We ran optPBE-vdW on a sheet of Ge2SeTe (P21/m) (1 layer) and found that its CBM depth below vacuum is 3.8 eV. We ran PBEsol on a (1 0 0) slab of PdTl2Br2Cl4 (I4/mmm, No. 139) (t_film = 6.9 Å) and found that its CBM depth below vacuum is 6.0 eV. When a (11-20) slab of UBi2O6 (P-3m1, No. 164) (t_film = 7.7 Å) is calculated with HSE06, the CBM depth below vacuum is 3.0 eV. When a (1 1 0) slab of RuRh2Pt (P4mm, No. 99) (t_film = 3.8 Å) is calculated with MACE-MPA-0 (machine-learned potential), the γ_surf is 2.3 J/m^2. When a (0 0 1) slab of Ba4PdAu (C2/c, No. 15) (t_film = 12.7 Å) is calculated with r2SCAN+rVV10, the work function is 2.4 eV. We ran MS-B86bl on a (100) film of Y2Ge3N4O3 (about 8 Å thick (on the ordered crystal's own axes), with P for the outermost N) and found that its IP is 5.4 eV. We ran r2SCAN on Hf2VN3 (P-3m1) (remark: doubtful) and found that its N(E) within ~0.4 eV of E_F is 0.522 states/eV per atom. When SrCa3Pt2Pd (R3m, No. 160) is calculated with SOGGA11, the E_f is -0.6 eV atom⁻¹. We ran PET-OMat-S (machine-learned potential) on a (1 0 0) slab of SrAgIn2Sn (I4mm, No. 107) (t_film = 9.2 Å) and found that its γ_surf is 0.5 J/m^2. When a (1 1 0) slab of Ba2As (Fm-3m, No. 225) (t_film = 10.9 Å) is calculated with HSE06, the N(E) within ~0.2 eV of E_F is 0.566 states/eV per atom. We ran PBEsol on a neutral V_N center (next to 3 Al and 1 Ga) in GaAl6N3P4 (R3m, No. 160) (42-atom supercell, elemental reference states) and found that its formation energy is 3.1 eV. When a neutral Sc vacancy in SrSc2O4 (Cmcm) (42-atom cell, from the pure elements) is calculated with SevenNet-0 (machine-learned potential), the formation energy is 11.9 eV.